DFT results

- Zn2Si2As3P (C2), Nb_Si: DD-RSH-CAM transition level above valence band (+1/0) 0.43 eV, transition level below conduction band (+1/0) 1.37 eV, transition level above valence band (0/-1) 1.23 eV, transition level below conduction band (0/-1) 0.57 eV
- Mg2HgTe3 (Cc), V_Hg: r²SCAN+rVV10 with HSE06 band edges (remark: further charges may be stable) transition level above valence band (-1/-2) 1.01 eV, transition level below conduction band (-1/-2) 1.07 eV
- AcBi3S6 (P2_1/m), S_i: r²SCAN+rVV10 with HSE06 band edges (remark: further charges may be stable) transition level above valence band (+4/+3) 0.26 eV, transition level below conduction band (+4/+3) 1.78 eV, transition level above valence band (+3/+2) 0.32 eV, transition level below conduction band (+3/+2) 1.72 eV, transition level above valence band (+2/0) 0.89 eV, transition level below conduction band (+2/0) 1.15 eV
- BaPdS2 (Cmcm), N_S: r²SCAN+rVV10 with HSE06 band edges (remark: further charges may be stable) transition level above valence band (+1/0) 0.32 eV, transition level below conduction band (+1/0) 0.87 eV
- Cs3IO5 (Cmcm), Cl_O, at (x, y, z) = (0.19, 0.75, 0.25), Wyckoff 8g: r²SCAN with HSE06 band edges transition level above valence band (+1/0) 1.48 eV, transition level below conduction band (+1/0) 2.50 eV, transition level above valence band (0/-1) 2.44 eV, transition level below conduction band (0/-1) 1.54 eV
- AgInTeSe (Cc), F_Te: HSE06 transition level above valence band (+1/0) 0.91 eV, transition level below conduction band (+1/0) 0.01 eV
- Sb2S3 (P-1), S on Sb's site, site 2i at 0.06 0.14 0.15: HSE06 transition level above valence band (+1/-1) 1.17 eV, transition level below conduction band (+1/-1) 1.27 eV
- potassium hydride (KH) (Fm-3m), Li_i: DD-RSH-CAM transition level above valence band (+1/0) 6.32 eV, transition level below conduction band (+1/0) 0.14 eV